First-principles data

Zr<sub>3</sub>Mn<sub>3</sub>Ge<sub>2</sub>Si, (10-10) thin film, thickness ≈ 11 Å, indices referred to the ordered cell, Pb substituted for the outermost Ge by HSE06 -> near-Fermi-level density of states (DOS, window half-width ≈ 0.2 eV) 0.373 states/eV per atom, spin polarisation of the electronic states near the Fermi level -15.37 %, largest local magnetic moment (spin contribution) 3.693 Bohr magnetons
Cu<sub>2</sub>CdSnS<sub>3</sub>Se (No. 8), Bi dopant on a Sn site, 1/4 substitution by r²SCAN+D3(BJ) (remark: doubtful: the moment doesn't fit the electron count, so bands are partly filled on this k-mesh) -> net μ<sub>spin</sub> per cell 0.773 Bohr magnetons, largest local magnetic moment (spin contribution) 0.088 Bohr magnetons
CdInPSe, (11-20) thin film, thickness ≈ 8 Å, indices referred to the ordered cell, Sb substituted for the outermost P by HISS -> ionization potential (IP) 5.77 eV
RuIrO4 (Cmmm) by SevenNet-l3i5 (machine-learned potential) -> volume 11.0 A^3/atom
ZrTiSn(100) surface (No. 139), film thickness 5.9 Å by HSE06 (remark: doubtful) -> total magnetic moment per atom 0.58 μ_B/atom
RbKAuP (No. 40), neutral Rb on the Au site, periodic cell with 32 atoms by r²SCANh+SOC -> calculated largest spacing between adjacent energy levels near the Fermi level 1.374 eV, calculated HOMO-LUMO gap 1.374 eV
HfTi<sub>4</sub>MoN<sub>6</sub>(100) surface (No. 12), film thickness 13.6 Å by HSE03 (remark: doubtful: it includes the strain energy of another functional's geometry) -> surface formation energy 2.55 J/m²
AgCu<sub>6</sub>(110) surface (No. 71), film thickness 6.3 Å by HSE06 (remark: doubtful: it includes the strain energy of another functional's geometry) -> surface formation energy 1.15 J/m²
MgI2 (P3m1), sheet, 1 layer by GAM -> orientationally averaged effective hole mass (harmonic average) 0.625 m_0
Co<sub>2</sub>PdNi<sub>3</sub> (No. 12) by HSE06 -> calculated VBM–CBM gap 0.00 eV
AlPSe<sub>3</sub> (No. 146) by PET-OMAD-S+D3(BJ) (machine-learned potential) -> lowest zone-centre optic mode frequency (negative when imaginary) 83.85 cm⁻¹
KNaCu2Te2 (P-3m1) by r2SCAN -> orientationally averaged effective hole mass (harmonic average) 0.225 m_0
Sr<sub>2</sub>Pd<sub>4</sub>CuGe<sub>3</sub> (No. 21), Au dopant on a Pd site (site 2 of 3), 1/12 substitution by HSE06 -> energy of substitution 0.80 eV
Zr3NbC2N2 (R-3m), neutral Zr-on-Nb antisite, 32-atom cell, from the pure elements by r2SCAN -> ΔE<sub>f</sub> -0.64 eV
MnPd<sub>4</sub>Al<sub>5</sub>(101) surface (No. 123), film thickness 11.8 Å by PBEsol -> near-Fermi-level density of states (DOS, window half-width ≈ 0.2 eV) 0.456 states/eV per atom, spin polarisation of the electronic states near the Fermi level -19.83 %, largest local magnetic moment (spin contribution) 2.801 Bohr magnetons
BaTa<sub>6</sub>O<sub>16</sub> (No. 38) by LDA -> calculated largest spacing between adjacent energy levels near the Fermi level 2.169 eV, calculated HOMO-LUMO gap 2.169 eV
Ir3Co (R-3m) by PBEsol -> lattice parameter along the a axis 2.675 Å, lattice constant c 25.70 Å, D<sub>calc</sub> 19.87 g/cc, average nearest-neighbor distance 2.592 Å, minimum interatomic distance 2.564 Å
Pd<sub>2</sub>Sn<sub>2</sub>Te<sub>7</sub>Se (No. 1) by PET-MAD-S 1.6 (machine-learned potential) -> volume 29.8 A^3/atom
CaC<sub>6</sub> (No. 194) by r2SCAN -> lattice parameter along the a axis 4.328 Å, lattice constant c 8.933 Å
La<sub>3</sub>Ga<sub>3</sub>Ge (No. 44) by r2SCAN -> calculated VBM–CBM gap 0.00 eV
Ag<sub>2</sub>SiAs<sub>2</sub>(110) surface (No. 122), film thickness 7.2 Å by sX-LDA -> ionization potential (IP) 5.41 eV
ordered Sn<sub>0.4</sub>Ge<sub>0.6</sub> (No. 5), In dopant on a Sn site (next to 2 Ge and 2 Sn), 1/12 substitution by r²SCAN+rVV10 -> near-Fermi-level density of states (DOS, window half-width ≈ 0.4 eV) 0.159 states/eV per atom
Zr<sub>2</sub>CoSi<sub>2</sub>(010) surface (No. 12), film thickness 7.7 Å by PBEsol -> near-Fermi-level density of states (DOS, window half-width ≈ 0.2 eV) 0.973 states/eV per atom
Zr<sub>2</sub>TiGeO<sub>8</sub> (No. 21), vanadium dopant on a Ti site, 1/4 substitution by HSE06 (remark: doubtful: it includes the strain energy of another functional's geometry) -> energy of substitution 2.05 eV
Sc<sub>2</sub>CoGa, (110) thin film, thickness ~9 Å, Ru replacing the outermost Ga atoms by HSE06 -> total magnetic moment per atom 0.32 μ_B/atom
TaFe<sub>2</sub>Pt (No. 119) by PBEsol -> compression modulus 236 GPa
MnSbTe, neutral missing Mn atom in a sheet, periodic cell with 36 atoms by PBEsol -> thickness between the outermost atoms 3.798 Å, mean radial displacement of the defect's first coordination shell (positive outward) -0.328 Å, maximum host-atom displacement Δr<sub>max</sub> 1.010 Å
InO (No. 139), Pb dopant on an In site, 5.56% Pb-doped by BEEF-vdW (remark: doubtful) -> net μ<sub>spin</sub> per cell 0.259 Bohr magnetons, largest local magnetic moment (spin contribution) 0.048 Bohr magnetons
CoNiAs (P-62m), neutral H interstitial, 27-atom cell by HSE06 -> near-Fermi-level density of states (DOS, window half-width ≈ 0.4 eV) 0.267 states/eV per atom
TiVW4N6 (Pm) by HSE06 -> near-Fermi-level density of states (DOS, window half-width ≈ 0.4 eV) 0.354 states/eV per atom
ZrTiAs2Te2 (Imm2), (100) surface, 5.4 Å film by TM -> electron work function 4.08 eV
SiTe2, sheet by TM -> electron affinity (EA) 3.61 eV